Simulation summary

Within LAK on r2SCAN geometries, an O atom (bonded to 2 Ga and 1 Zn at 1.82 to 2.00 Å) in InGaZnO4 (amorphous) (quenched sample no. 2, free of defects) (remark: such values missed their lab check; a learned potential made the glass) is found to have a nuclear quadrupole coupling constant C_Q of ¹⁷O of 4.01 MHz.